As1 Ge1 La2 Pt2 (space group P$\bar{6}$m2, No. 187) / r²SCAN / interband ε2 (3 eV): 10 / interband ε2 (5 eV): 7.5
Al2 Ge2 Zr1 (space group Cmcm, No. 63) / r²SCAN / interband ε2 (3 eV): 29 / interband ε2 (5 eV): 8.2
La2Rh2In3 (space group C2/m) / r²SCAN / interband ε2 (3 eV): 14 / interband ε2 (5 eV): 7.5
Ag1 Al5 Zn6 (space group C2/m, No. 12) / r²SCAN / interband ε2 (0.5 eV): 246 / interband ε2 (0.75 eV): 129 / interband ε2 (1 eV): 52 / interband ε2 (1.25 eV): 29 / interband ε2 (1.5 eV): 20 / interband ε2 (2 eV): 19
Ir1 S8 Ti3 (space group R$\bar{3}$m, No. 166) / r²SCAN+rVV10 / interband ε2 (0.5 eV): 1.6 / interband ε2 (0.75 eV): 8.0 / interband ε2 (1 eV): 12 / interband ε2 (1.25 eV): 6.4 / interband ε2 (1.5 eV): 7.5 / interband ε2 (2 eV): 6.9
La1 Se6 Y5 (space group C2/m, No. 12) / r²SCAN / interband ε2 (3 eV): 1.3 / interband ε2 (5 eV): 6.2
Sn1 Te5 (space group P2/m, No. 10) / r²SCAN+rVV10 / interband ε2 (0.5 eV): 78 / interband ε2 (0.75 eV): 56 / interband ε2 (1 eV): 43 / interband ε2 (1.25 eV): 36 / interband ε2 (1.5 eV): 43 / interband ε2 (2 eV): 40
Sb1 Se2 Y3 (space group Immm, No. 71) / r²SCAN+rVV10 / interband ε2 (0.5 eV): 14 / interband ε2 (0.75 eV): 4.3 / interband ε2 (1 eV): 1.8 / interband ε2 (1.25 eV): 1.4 / interband ε2 (1.5 eV): 1.4 / interband ε2 (2 eV): 2.2
Hf2 Nb1 Si2 (space group P4/mbm, No. 127) / r²SCAN / interband ε2 (3 eV): 15 / interband ε2 (5 eV): 11
Hf1 Ni2 P2 (space group P$\bar{3}$m1, No. 164) / r²SCAN / interband ε2 (0.5 eV): 71 / interband ε2 (0.75 eV): 25 / interband ε2 (1 eV): 16 / interband ε2 (1.25 eV): 14 / interband ε2 (1.5 eV): 12 / interband ε2 (2 eV): 13
Ni9 Sn2 V1 (space group P4/mmm, No. 123) / r²SCAN / interband ε2 (0.5 eV): 54 / interband ε2 (0.75 eV): 70 / interband ε2 (1 eV): 70 / interband ε2 (1.25 eV): 67 / interband ε2 (1.5 eV): 49 / interband ε2 (2 eV): 27
Ag1 Ba2 Ir1 N1 (space group P4/mmm, No. 123) / r²SCAN+rVV10 / interband ε2 (0.5 eV): 4.7 / interband ε2 (0.75 eV): 0.89 / interband ε2 (1 eV): 6.4 / interband ε2 (1.25 eV): 11 / interband ε2 (1.5 eV): 20 / interband ε2 (2 eV): 11